Simulation summary

Cr₈C₅P₃ (C2) by DFT (r2SCAN) => mass per unit volume 6.233 g/cm³, ⟨dNN⟩ 2.015 Å, lattice parameter a 7.793 Å, b-axis lattice constant 7.339 Å, lattice parameter c 5.647 Å, interaxial angle β in the conventional cell 110.2 °
Rb₂Zn₃O₄ (C2/c), neutral vacancy on the Zn sublattice (site 2 of 2), 36-atom cell, from the pure elements by DFT (r2SCAN) => ΔEf 5.28 eV